formula; symmetry; case; theory; remark; work function Φ [eV]; experimental value
Ta2WSi6; -; (001) film, about 13 Å thick ({0001} on the underlying hexagonal axes), with Nb for the outermost Ta; RPBE; -; 3.8; -
ordered NiAs0.5Sb0.5 (11-20) surface; P-6m2, no. 187; 3.8 Å film; r2SCAN; -; 4.5; -
Co2NiSi6; I4/mmm; (100) surface, 5.7 Å film; PBEsol; -; 4.9; -
LaAu; Cmcm; (010) surface, 22.7 Å film; PBE; -; 1.9; -
Pd2In3; P-3m1; (0001) surface, 11.3 Å film; PBE; -; 4.1; -
TiNiSi4; R-3m; (11-20) surface, 7.3 Å film; vdW-DF-cx; -; 4.5; -
N2NbTi (001) surface; I41/amd, no. 141; 6.4 Å film; PBEsol; doubtful; 2.9; -
LiSbSe2; -; Bi on the Se site (BiSe) (6-fold site) in a sheet, 1 in 16; PBEsol; doubtful; 4.6; -
B4Co2Mo (001) surface; Immm, no. 71; 6.2 Å film; PBE; -; 5.0; -
BNi (001) surface; Cmcm, no. 63; 5.9 Å film; r2SCAN; -; 5.3; -
AlAuNi2Sb2 (11-20) surface; R3m, no. 160; 8.3 Å film; LDA; -; 4.8; -
Co; Fm-3m; (001) surface, 3.5 Å film; revPBE; -; 4.0; Co (fcc, Fm-3m): work function = 5 eV
NbP (110) surface; I41md, no. 109; 5.9 Å film; r2SCAN; -; 3.8; -
BiSbTe3; -; neutral antisite Te on the Bi sublattice (TeBi) in a sheet, 20-atom cell; PBEsol; doubtful; 4.7; -
ordered Ta0.5Nb0.5P (11-20) surface; P-6m2, no. 187; 10.0 Å film; PBE; -; 4.1; -
FeS4Ti2 (001) surface; C2/m, no. 12; 5.1 Å film; vdW-DF-C09; -; 5.1; -
CoFeSiV (110) surface; F-43m, no. 216; 4.0 Å film; PBE; -; 4.6; -
CGe3 (10-10) surface; P63mc, no. 186; 15.6 Å film; LDA; -; 4.9; -
AuCuAl4; Cmme; (110) surface, 6.6 Å film; r2SCAN; -; 4.6; -
As2MoNb (10-10) surface; P-3m1, no. 164; 8.6 Å film; RPBE; -; 4.4; -
Si2WZr; -; (010) film, about 10 Å thick (on the ordered crystal's own axes), with Ta for the outermost Zr; revPBE; -; 3.7; -
CoNiSi2 (010) surface; Pmc21, no. 26; 17.2 Å film; PBEsol; -; 4.3; -
Mo3TlTe3; P63/m; (10-10) surface, 8.4 Å film; PBE; -; 3.6; -
rock-salt CdTe; Fm-3m; (110) surface, 8.6 Å film; LDA; -; 5.1; CdTe (F-43m): work function = 5.7 eV
AlCTi2 MAX phase (11-20) surface; P63/mmc, no. 194; 6.1 Å film; PBE; -; 3.3; -
ordered Hf0.5Ti0.5N (110) surface; P4/mmm, no. 123; 4.4 Å film; PBEsol; -; 2.7; -
CuRu3 (111) surface; Pm-3m, no. 221; 6.5 Å film; r2SCAN; doubtful; 5.0; -
Nb3Zr (010) surface; Cmmm, no. 65; 9.6 Å film; PBEsol; -; 4.4; -
CuTi; -; (100) film, about 8 Å thick, with Co for the outermost Cu; vdW-DF-cx; -; 3.3; -
RbSn3; -; (0001) film, about 8 Å thick; PBE; -; 2.1; -
cubic NiO (001) surface; -; 8.4 Å film; vdW-DF-cx; not the ground state; 4.3; NiO (Fm-3m): work function = 6.3 eV (photoemission spectroscopy)
CrFe2 (001) surface; Fmmm, no. 69; 17.8 Å film; PBE; not the ground state; 4.7; -